First-principles data

## the aqueous cleavage of the Si-O bond of Si-OH at a corner of the cube Si8O12, whose other corners bear H (a cluster model of SiO2) by water (helped by H3PO4), 3 further explicit waters, etchant at 1 mol/L, associative path
r2SCAN-D4/SMD//B3LYP-D4 results
remark: this method missed its lab check
activation free energy at 25 °C (largest rise from the reactants or any earlier minimum): 72.7 kJ/mol
log10 of the Eyring rate constant per bond (s⁻¹) at 25 °C and 1 M etchant: 0.1

## rutile TiO₂ (P4₂/mnm, tetragonal), Ga_Ti-V_O pair, charge 0, spin 1/2, about C1 symmetry, nucleus: Ga with 5 O at 1.83 to 1.95 Å, part of the defect, 7.3 Å from the atom with the most spin
DFT-HSE06 results
remark: the defect's images may have set the spin's place; the isotropic part lacks core polarization
principal value of A(⁶⁹Ga) closest to zero: 0.33 MHz
⁶⁹Ga A-tensor eigenvalue of intermediate magnitude: 0.40 MHz
principal value of A(⁶⁹Ga) with the greatest magnitude: 0.43 MHz

## reaction HCOOH* → COOH* + H* on Ru(101̄5) precovered with 1.2 DMPD per nm², 1.69 nm² cell, dmpd: 2,4-dimethylpentadienyl
r2SCAN+rVV10//rev-vdW-DF2 results
remark: the same calculation in rev-vdW-DF2 missed its lab check on clean surfaces' barriers; any barrier to entering the layer is left out
transition-state energy relative to the gas-phase reactant: -1.02 eV

## AlP (space group F-43m) doped with Se to 1.5×10²¹ cm⁻³ (6.25% substitution of P), without spin-orbit coupling, periodic arrangement of neutral dopant atoms, undoped bulk r2SCAN cell dimensions
DFT-r2SCAN results
remark: not checked against measurements
number of conduction electrons per impurity atom: 1

## β-Ga2O3 (C2/m), Li on Ga's site next to a vacancy of O, charge +2, spin 1, on the Ga site with 4 O at a mean 1.84 Å and the O site with 3 Ga at a mean 1.91 Å, about Cs symmetry, nucleus: O with 1 Li at 1.84 Å and 2 Ga at 1.89 to 2.02 Å, with the most spin, mean of 2 alike
DFT-HSE06 results
¹⁷O HFC principal value Aii (lowest in magnitude): 31.9 MHz
intermediate-magnitude principal value of the ¹⁷O hyperfine tensor: 33.0 MHz
¹⁷O principal hyperfine coupling constant (largest in magnitude): -152 MHz
core-polarisation term of the isotropic ¹⁷O HFCC: 52.5 MHz

## unpassivated (101̄0) face of wurtzite ZnO, ordered monolayer of the phosphonic acid C6H2F5O3P (R-PO(OH)2 → RPO3H* + H*, R = pentafluorophenyl, H* on a surface anion), grafting density 2.98 molecules/nm², 1 per simulation cell
r2SCAN+rVV10 on rev-vdW-DF2 geometries results
remark: not checked against measurements
grafting energy per molecule from the vapour onto the ungrafted surface (favourable when negative): -3.89 eV

## 4-layer GaSe slab in the AbbA/BccB/CbbC/BccB stacking order, stacking listed bottom to top, anions in uppercase
rev-vdW-DF2 with spin-orbit coupling results
remark: not checked against measurements
proportion of the conduction-band-edge state localised in layer 1 from the bottom: 22 %
proportion of the conduction-band-edge state localised in layer 2 from the bottom: 29 %
proportion of the conduction-band-edge state localised in layer 3 from the bottom: 28 %
proportion of the conduction-band-edge state localised in layer 4 from the bottom: 20 %

## non-crystalline In-Ga oxide of metal composition In:Ga = 1:1, O atom (bonded to 1 In and 2 Ga; to 2 In and 2 Ga without the defect; 2.67 Å from the defect) at an O vacancy (charge 0; the missing O was bonded to 3 In and 1 Ga; nearest metals In at 1.7 Å, Ga at 1.8 Å, In at 2.2 Å, In at 2.6 Å and Ga at 3.0 Å)
DFT-r2SCAN results
remark: such values missed their lab check; a learned potential made the glass; the sign means little, as η is near 1
C_Q (e²qQ/h) of ¹⁷O: 4.05 MHz
quadrupolar asymmetry parameter ηQ: 0.94

## β-Si3N4(0001) with 6.0 OH and 6.0 NH per nm², C atom (in C8H25N4Zr; bonded to 3 H and N; one of 8 alike) of reacted Zr(NMe2)4 (turned into C8H25N4Zr (with H from the slab, on O)), coverage 0.67 per nm²
r2SCAN on r2SCAN+rVV10 geometries results
remark: the surface is metastable, as it has a lower form; other products may be lower
initial-state Bader charge of C (no core hole): 0.34 e
Bader charge on core-ionised C, counting the hole's positive charge: -0.77 e
increase in the adsorbate's Bader electron population with the core hole (an overestimate of the charge transfer): 0.08
full span of initial-state C 1s XPS shifts within the set of like atoms (highest − lowest): 0.84 eV

## 4H-SiC(0001), with one H on each top Si atom, band of the antisymmetric deformation of CH3 bonded to N (mixed with the umbrella of CH3 bonded to N; 12 modes per cell) at the reacting site after the step Si-H* + Hf(NMe2)4 → Si-Hf(NMe2)3* + HNMe2, 1.0 nm² cell
rev-vdW-DF2 results
remark: not checked against measurements; the product may have lower forms
IR intensity per cell with the field normal to the surface: 18 km/mol

## hydroxylated monoclinic HfO2(001), with 7.6 bridging OH per nm², then modified (added HCl: 0.9 per nm²), recoil ejection of Cl from the surface, topmost Cl, bonded to 1 surface Hf atom, initial velocity along the outward normal, 1.06 nm² supercell, T = 0 K
r2SCAN molecular dynamics results
remark: not checked against measurements; it probably comes clear as an ion, and the cost of making it neutral is counted
est. post-escape outward K.E. of Cl (recoil energy 6.365 eV): 0.15 eV

## α-cristobalite SiO2(101) with 4.9 single silanols per nm², band of the C-C stretch of CH3 bonded to C (mixed with the rock of CH3 bonded to C; the higher in wavenumber of 2 such; 2 modes per cell) at the reacting site after the step O-H* + Hf(OEt)4 → O-Hf(OEt)3* + EtOH, 1.6 nm² cell
rev-vdW-DF2 results
remark: such values missed their lab check in r2SCAN+rVV10; the product may have lower forms
intensity-weighted band center in the harmonic approximation: 1061 cm-1